Simulation summary

CuZnAuSiTe4 (#82), temperature: 600, bands: hse06, carriers: electrons, doping: 19
functional: strained cells' stresses (r2SCAN+rVV10)
longitudinal modulus C_L as entered in AMSET: 90 GPa

GaGeO2N (#12), temperature: 300, bands: hse06, carriers: electrons, doping: 19
functional: strained cells' stresses (r2SCAN)
longitudinal modulus C_L as entered in AMSET: 330 GPa

Cs2LiBi (#194), temperature: 600, bands: hse06, carriers: holes, doping: 19
functional: strained cells' stresses (r2SCAN+rVV10)
longitudinal modulus C_L as entered in AMSET: 20 GPa

Cu2Ga2Se3S (#5)
functional: strained cells' stresses (r2SCAN)
longitudinal modulus C_L as entered in AMSET: 118 GPa

KNa3InGa3BiSb15 (#6), temperature: 600, bands: hse06, carriers: electrons, doping: 19
functional: strained cells' stresses (r2SCAN+rVV10)
longitudinal modulus C_L as entered in AMSET: 46 GPa

Cu2AuVSe4 (#111), temperature: 600, bands: hse06, carriers: holes, doping: 19
functional: strained cells' stresses (r2SCAN)
longitudinal modulus C_L as entered in AMSET: 65 GPa

Li5SrMgBi2Sb (R3m), temperature: 600, bands: hse06, carriers: holes, doping: 19
functional: strained cells' stresses (r2SCAN+rVV10)
longitudinal modulus C_L as entered in AMSET: 65 GPa

Cu2GeO3 (#36), temperature: 600, bands: hse06, carriers: holes, doping: 19
functional: strained cells' stresses (r2SCAN+U)
longitudinal modulus C_L as entered in AMSET: 64 GPa

stannite Cu2HgGeS4
functional: strained cells' stresses (r2SCAN)
longitudinal modulus C_L as entered in AMSET: 115 GPa

Ag2AuGe5P6 (#121), temperature: 900, bands: hse06, carriers: electrons, doping: 19
functional: strained cells' stresses (r2SCAN+rVV10)
longitudinal modulus C_L as entered in AMSET: 138 GPa

HfBr2 (#194), temperature: 600, bands: hse06, carriers: holes, doping: 19
functional: strained cells' stresses (r2SCAN+rVV10)
longitudinal modulus C_L as entered in AMSET: 72 GPa

KGaSb4 (#62), temperature: 600, bands: hse06, carriers: holes, doping: 19
functional: strained cells' stresses (r2SCAN+rVV10)
longitudinal modulus C_L as entered in AMSET: 51 GPa

ordered Sn0.5Ge0.5Te (#186)
functional: strained cells' stresses (r2SCAN)
longitudinal modulus C_L as entered in AMSET: 37 GPa

K2GaAlSn4 (#9), temperature: 600, bands: hse06, carriers: holes, doping: 19
functional: strained cells' stresses (r2SCAN)
longitudinal modulus C_L as entered in AMSET: 78 GPa

ZnInGaO4 (#74), temperature: 300, bands: hse06, carriers: electrons, doping: 19
functional: strained cells' stresses (r2SCAN)
longitudinal modulus C_L as entered in AMSET: 269 GPa

chalcopyrite AgGaTe2, temperature: 600, bands: hse06, carriers: holes, doping: 19
functional: strained cells' stresses (r2SCAN+rVV10)
longitudinal modulus C_L as entered in AMSET: 73 GPa

Na2In2Sb7As (#11), temperature: 600, bands: hse06, carriers: electrons, doping: 19
functional: strained cells' stresses (r2SCAN)
longitudinal modulus C_L as entered in AMSET: 41 GPa

HgP2 (Pna21), temperature: 300, bands: hse06, carriers: holes, doping: 19
functional: strained cells' stresses (r2SCAN+rVV10)
longitudinal modulus C_L as entered in AMSET: 110 GPa

half-Heusler ZrIrAs, temperature: 300, bands: hse06, carriers: holes, doping: 19
functional: strained cells' stresses (r2SCAN)
longitudinal modulus C_L as entered in AMSET: 260 GPa

Na2AuP (Cmcm), temperature: 600, bands: hse06, carriers: electrons, doping: 19
functional: strained cells' stresses (r2SCAN)
longitudinal modulus C_L as entered in AMSET: 58 GPa

CuZn2Au3Si2Te8 (#81), temperature: 600, bands: hse06, carriers: holes, doping: 19
functional: strained cells' stresses (r2SCAN)
longitudinal modulus C_L as entered in AMSET: 85 GPa

Hg2BeTe3 (#9), temperature: 900, bands: hse06, carriers: electrons, doping: 19
functional: strained cells' stresses (r2SCAN+rVV10)
longitudinal modulus C_L as entered in AMSET: 75 GPa

SrNiC2 (#76), temperature: 600, bands: hse06, carriers: electrons, doping: 19
functional: strained cells' stresses (r2SCAN)
longitudinal modulus C_L as entered in AMSET: 201 GPa

marcasite-type RuSb2
functional: strained cells' stresses (r2SCAN)
longitudinal modulus C_L as entered in AMSET: 244 GPa